Task: estimate the ωB97M-V//ωB97X-D3(BJ) result for the gas-phase electron-impact dissociative ionization e + LuH2 → LuH⁺ + H + 2e (remark: not checked against measurements).
Answer: thermochemical threshold Eth(0 K) 9.01 eV

Q: What does CCSD(T)//ωB97X-D3(BJ) give for the gas-phase ion-pair formation e⁻ + TaMe2 → TaMe⁺ + CH3⁻ + e⁻ (remark: not checked against measurements; spin-contaminated)?
A: The thermochemical threshold Eth(0 K) is 9.90 eV.